According to r2SCAN+U, Ca2CoAlO5 in P1 has an E<sub>f</sub> of -2.76 eV per atom.
According to r2SCAN meta-GGA, KCd4P3 in P4/mmm has an E<sub>f</sub> of -0.26 eV per atom.
According to HSEsol, La2BrCl2 in C2/m has an E<sub>f</sub> of -2.03 eV per atom.
According to r2SCAN meta-GGA, Cr3 K1 S5 in C2/m has an E<sub>f</sub> of -1.18 eV per atom.
According to r2SCAN meta-GGA, Sr3Os2O9 in R-3m has an E<sub>f</sub> of -2.13 eV per atom.
According to r2SCAN meta-GGA, F4 Pd1 Rb2 in P4/mmm has an E<sub>f</sub> of -2.38 eV per atom.
According to r2SCAN+rVV10, Ca2 Cl5 Ge2 I1 in R-3m has an E<sub>f</sub> of -1.83 eV per atom.
At the DFT (PBE) level, KAuI3 in P21/c shows an E<sub>f</sub> of -0.67 eV per atom.
At the r2SCAN+U+rVV10 level, Cr2 Mo1 O6 in P4<sub>2</sub>/mnm shows an E<sub>f</sub> of -2.17 eV per atom.
According to r2SCAN meta-GGA, Ga1 Pd2 Sn1 in P2<sub>1</sub> has an E<sub>f</sub> of -0.49 eV per atom.
According to r2SCAN+rVV10, K2 O7 Ti3 in P2<sub>1</sub>/m has an E<sub>f</sub> of -3.09 eV per atom.
At the r2SCAN+rVV10 level, CuMn2GaTe4 in I-42m shows an E<sub>f</sub> of -0.41 eV per atom.
According to r2SCAN meta-GGA, Na8 Pb3 Pd9 in C2/m has an E<sub>f</sub> of -0.17 eV per atom.
At the r2SCAN+U level, Li3 Mn2 Nb1 O6 in C2/m shows an E<sub>f</sub> of -2.41 eV per atom.
At the r2SCAN meta-GGA level, cubic EuHfO<sub>3</sub> shows an E<sub>f</sub> of -3.56 eV per atom.
At the r2SCAN meta-GGA level, NiMnO3 in Pm-3m shows an E<sub>f</sub> of -0.86 eV per atom.
At the r2SCAN+rVV10 level, Br4 Tl2 Zn1 in P4<sub>2</sub>/mcm shows an E<sub>f</sub> of -0.97 eV per atom.
According to r2SCAN meta-GGA, Ba1 Hg3 Tl1 in I-4m2 has an E<sub>f</sub> of -0.39 eV per atom.
At the r2SCAN+rVV10 level, Na1 Nb1 O8 V2 in Pnma shows an E<sub>f</sub> of -2.61 eV per atom.
At the r2SCAN meta-GGA level, Li2MgGeO4 in C2221 shows an E<sub>f</sub> of -2.35 eV per atom.
At the r2SCAN+U level, ZnCo3Fe8O16 in P-4m2 shows an E<sub>f</sub> of -1.62 eV per atom.
According to r2SCAN meta-GGA, MnSn3S4 in Pmn21 has an E<sub>f</sub> of -0.60 eV per atom.
Experimentally, MoI3 (phase not stated) has a formation enthalpy of -113 kJ/mol. According to r2SCAN+rVV10, molybdenum triiodide in P-62m has an E<sub>f</sub> of -0.37 eV per atom.
At the r2SCAN+U level, O12 Sn3 Sr4 V1 in P2<sub>1</sub> shows an E<sub>f</sub> of -2.65 eV per atom.